DFT results

CdCl2-type nickel chloride, -1.5% biaxial strain in the (0001) plane by MACE-MPA-0+D3(BJ) (machine-learned potential) -> strain energy per atom 4.138 meV per atom, mean in-plane stress σ$_{∥}$ (positive = tensile) -2.205 GPa
Ga4Sn3Ge in I-42m by r2SCAN -> E$_{f}$ 0.17 eV/atom
MgZnO2 in P3m1 by r2SCAN -> arithmetic mean of the Voigt and Reuss shear moduli 46.14 GPa, E$_{VRH}$ 124.4 GPa, E − E(Pmc21) 1.83 meV per atom
alpha-NaS in P-62m, +2% biaxial strain in the (0001) plane, other dimensions held by HSE06@PBE -> computed energy band gap 1.94 eV